DFT results

Q: What does GGA-PBEsol give for YAgCu (I4mm)?
A: The density of states within about 0.2 eV of the Fermi level is 0.425 states/eV per atom, the mean Fermi velocity is 5.647 10⁵ m/s, the shear modulus (Hill average) is 31.49 GPa, the Young's modulus (Hill average) is 84.60 GPa, the elastic constant C11 is 108.8 GPa and the elastic constant C12 is 73.61 GPa.

Task: estimate the r2SCAN meta-GGA result for K2InGaTe4 (I-4).
Answer: formation energy -0.82 eV/atom

Q: What does r2SCAN meta-GGA give for Pt substituting for Rh in MgScRhZn (F-43m) (1 in 8)?
A: The density of states within about 0.4 eV of the Fermi level is 0.558 states/eV per atom.

Q: What does r2SCAN+rVV10 give for the point defect Sn_In in HfZrInAl (P4mm) (1 in 8)?
A: The density of states within about 0.4 eV of the Fermi level is 0.596 states/eV per atom.

Q: What does GGA-PBEsol give for the (100) surface of CoPdP (P4/nmm) (7.1 Å film) (remark: doubtful)?
A: The density of states within about 0.2 eV of the Fermi level is 0.605 states/eV per atom.

Q: What does r2SCAN+rVV10 give for the point defect Fe_Co in SrCo2Ga3 (Cmcm) (1 in 8) (remark: doubtful: the cells may be in different spin or electronic states, so their differences needn't come from the stated change)?
A: The density of states within about 0.4 eV of the Fermi level is 0.481 states/eV per atom and the net spin moment of the cell is 12.07 μB.

Q: What does GGA-PBEsol give for Y3CuO6(110) surface (P-1) (5.8 Å film)?
A: The calculated smallest direct gap is 0.943 eV.

Task: estimate the HSE06 hybrid DFT result for AlIn3Ge4O14 (R-3m).
Answer: formation energy -1.80 eV/atom

Q: What does r2SCAN meta-GGA give for VMoP2(10-10) surface (P-3m1) (8.1 Å film)?
A: The density of states within about 0.2 eV of the Fermi level is 0.697 states/eV per atom.

Task: estimate the HSE12 result for Al9Ni4Pt2 (R3).
Answer: volume 14.3 Å³/atom

Task: estimate the vdW-DF-cx result for Cu2CoSnS4 (I-42m).
Answer: largest spin moment on one atom 2.030 μB

Q: What does GGA-PBEsol give for the point defect Sb_Sn in Ti2Sn (P6_3/mmc) (1 in 12) (remark: doubtful: the average over energy may be far from the value at the Fermi level itself, and can even change the other way)?
A: The density of states within about 0.4 eV of the Fermi level is 0.935 states/eV per atom.